Computed values

[r2SCAN+rVV10] Gd,Ta-codoped polar orthorhombic Hf0.5Zr0.5O2 (Pca2₁) with 12.5% Gd and 12.5% Ta on the cation sites, fully relaxed Hf12Zr12Gd4Ta4O64 supercell, one special quasi-random structure: effective coordination number of Ta = 6.4, mean bond length of Ta = 2.038 Å, effective coordination number of O = 3.3, mean bond length of O = 2.133 Å
[rev-vdW-DF2] gaseous MoOF4 in the saturated vapor over solid MoOF4, chain structure, space group P21/c, 8 formula units per primitive cell (remark: this method missed its lab check on differences between like compounds; melting and decomposition are ignored; this functional's sublimation energies depend on the pseudopotentials): mole fraction (at the temperature where the vapor pressure is 1 Torr) = 0.99